Computed values

* amorphous mixed oxide of indium, gallium and zinc in the atomic proportions 1:4:1, O atom (bonded to 2 Ga and 1 Zn; 3.39 Å from the defect) at an O vacancy (charge 0; the missing O was bonded to 1 In, 2 Ga and 1 Zn; nearest metals Ga at 1.5 Å, Zn at 1.7 Å, Ga at 2.3 Å, In at 2.3 Å and Ga at 3.5 Å): DFT-r2SCAN (remark: not checked against measurements; a learned potential made the glass; with the core hole its sign may differ) initial-state O 1s binding-energy shift (relative to its element's mean in the defect-free film) -0.38 eV, initial-state O 1s binding-energy shift (relative to the same atom without the defect) -0.13 eV
* amorphous indium gallium oxide with an atomic In:Ga ratio of 1:1, O atom (bonded to 2 In and 1 Ga; 3.99 Å from the defect) at an O vacancy (charge +2; the missing O was bonded to 2 In and 2 Ga; nearest metals Ga at 2.0 Å, Ga at 2.1 Å, In at 2.4 Å, In at 2.5 Å and Ga at 3.2 Å): DFT-r2SCAN (remark: not checked against measurements; a learned potential made the glass; without the cell's charged background, about 0.2 eV higher per unit of positive charge; with the core hole its sign may differ) initial-state O 1s binding-energy shift (relative to its element's mean in the defect-free film) -0.05 eV, initial-state O 1s binding-energy shift (relative to the same atom without the defect) -0.01 eV
* amorphous indium gallium oxide with an atomic In:Ga ratio of 2:1, O atom (bonded to 2 In and 2 Ga; to 2 In and 1 Ga without the defect; 2.57 Å from the defect) at an O vacancy holding one H (charge -1; as H on metal; the missing O was bonded to 2 In and 2 Ga; nearest metals In at 1.6 Å, In at 2.0 Å, Ga at 2.2 Å, Ga at 3.0 Å and Ga at 3.3 Å): DFT-r2SCAN (remark: not checked against measurements; a learned potential made the glass; it may ionize in a larger cell; metals trap two of the electrons, and in HSE06 such forms are almost never as stable as charge +1; includes a lasting rearrangement of the glass; without the cell's charged background, about 0.2 eV higher per unit of positive charge; with the core hole its sign may differ) initial-state O 1s binding-energy shift (relative to its element's mean in the defect-free film) -0.24 eV, initial-state O 1s binding-energy shift (relative to the same atom without the defect) -0.12 eV
* amorphous In-Zn oxide (In:Zn = 1:5), O atom (bonded to 2 In and 2 Zn; 3.15 Å from the defect) at an O vacancy (charge 0; the missing O was bonded to 4 Zn; nearest metals Zn at 1.6 Å, Zn at 1.8 Å, Zn at 1.8 Å, Zn at 2.2 Å and Zn at 2.7 Å): DFT-r2SCAN (remark: not checked against measurements; a learned potential made the glass; it may ionize in a larger cell; with the core hole its sign may differ) initial-state O 1s binding-energy shift (relative to its element's mean in the defect-free film) 0.19 eV, initial-state O 1s binding-energy shift (relative to the same atom without the defect) -0.09 eV
* amorphous indium gallium oxide with an atomic In:Ga ratio of 1:5, O atom (bonded to 3 Ga; 3.53 Å from the defect) at interstitial H (charge -1; as a hydroxyl; nearest metals Ga at 2.2 Å, Ga at 2.3 Å, Ga at 2.3 Å, Ga at 2.6 Å and Ga at 2.7 Å): DFT-r2SCAN (remark: not checked against measurements; a learned potential made the glass; metals trap two of the electrons, and in HSE06 such forms are almost never as stable as charge +1; includes a lasting rearrangement of the glass; without the cell's charged background, about 0.2 eV higher per unit of positive charge; with the core hole its sign may differ) initial-state O 1s binding-energy shift (relative to its element's mean in the defect-free film) -0.54 eV, initial-state O 1s binding-energy shift (relative to the same atom without the defect) -0.04 eV
* amorphous InGaZnO4 (cooled at 3 K/ps), O atom (bonded to 4 In; 3.68 Å from the defect) at an O vacancy holding one H (charge -1; as H on metal; the missing O was bonded to 2 In and 2 Zn; nearest metals In at 1.7 Å, Zn at 1.9 Å, In at 2.1 Å, Zn at 2.4 Å and Ga at 3.4 Å): DFT-r2SCAN (remark: not checked against measurements; a learned potential made the glass; it may ionize in a larger cell; metals trap two of the electrons, and in HSE06 such forms are almost never as stable as charge +1; without the cell's charged background, about 0.2 eV higher per unit of positive charge; with the core hole its sign may differ) initial-state O 1s binding-energy shift (relative to its element's mean in the defect-free film) 0.10 eV, initial-state O 1s binding-energy shift (relative to the same atom without the defect) -0.31 eV
* amorphous mixed oxide of indium, gallium and zinc in the atomic proportions 1:2:1, O atom (bonded to 2 Ga and 2 Zn; 3.65 Å from the defect) at an O vacancy holding one H (charge +1; as H on metal; the missing O was bonded to 1 In, 1 Ga and 1 Zn; nearest metals Ga at 1.8 Å, Zn at 2.3 Å, In at 2.6 Å, Ga at 3.2 Å and Zn at 3.3 Å): DFT-r2SCAN (remark: not checked against measurements; a learned potential made the glass; without the cell's charged background, about 0.2 eV higher per unit of positive charge; with the core hole its sign may differ) initial-state O 1s binding-energy shift (relative to its element's mean in the defect-free film) 0.23 eV, initial-state O 1s binding-energy shift (relative to the same atom without the defect) -0.33 eV
* amorphous mixed oxide of indium, gallium and zinc in the atomic proportions 3:2:1, O atom (bonded to 3 In; to 4 In without the defect; 3.14 Å from the defect) at interstitial H (charge -1; as a hydroxyl; nearest metals Ga at 2.5 Å, Ga at 2.6 Å, Ga at 2.6 Å, In at 2.8 Å and In at 2.8 Å): DFT-r2SCAN (remark: not checked against measurements; a learned potential made the glass; it may ionize in a larger cell; metals trap two of the electrons, and in HSE06 such forms are almost never as stable as charge +1; includes a lasting rearrangement of the glass; without the cell's charged background, about 0.2 eV higher per unit of positive charge; with the core hole its sign may differ) initial-state O 1s binding-energy shift (relative to its element's mean in the defect-free film) -0.18 eV, initial-state O 1s binding-energy shift (relative to the same atom without the defect) 0.06 eV